Calculated properties

| Formula | Space group | Functional | Remark | Result |
|---|---|---|---|---|
| HgGaS2Cl | P2/m | PBE | without LO-TO splitting | maximum zone-center phonon frequency (no LO-TO splitting) 349 cm^-1 |
| In<sub>3</sub>Ga<sub>4</sub>As<sub>7</sub> | R3m | PBEsol | - | cell volume per atom 25.1 Å3/atom |